Compound & Space group & Method & Maximum on-site magnetic moment [Bohr magnetons] & μ$_{0M}$ [T] & Magnetic energy difference ΔE = E$_{other}$ − E$_{FM}$ (lowest-energy other order) [meV per magnetic atom] \\
\hline
I12 Mn1 Zr6 & R$\bar{3}$, rhombohedral & r²SCAN+U+rVV10 & 0.27 & 0.00 & -20 \\
Co1 I6 Pt1 & C2, monoclinic & r²SCAN+U+rVV10 & 2.60 & 0.00 & -2.3 \\